First-principles data

A sodium interstitial (Na_i) in cubic Al4AsSb3 (P-43m, #215) (ordered alloy) was studied in r2SCAN+rVV10, where its Bader charge of the Na atom in charge state +1 equals 0.79 e.